IrPt3Si4 (Pm), Mn substituting for Ir, 1 in 4; PBE; substitution energy E_sub: 0.62 eV